DFT results

Sb4 Ta3 in P6_3/m, #176 / r2SCAN+rVV10 / theoretical density: 9.55 g/cm^3 / E_hull (compound itself excluded from the hull): 228 meV atom⁻¹ / cohesion energy: 5.15 eV/atom / density of states at the Fermi energy: 0.32 per eV per atom
Al3 Fe1 Ga1 Pd3 in R3m, #160 / r²SCAN / shear modulus G: 52 GPa / Young's modulus E: 141 GPa